Computed values

formula & space group & system & functional & remark & surface energy [J/m²] \\
\hline
TiNiSi2(100) slab & No. 31 & slab thickness = 7.6 Å & DFT-PBE & doubtful: it includes the strain energy of another functional's geometry & 1.33 \\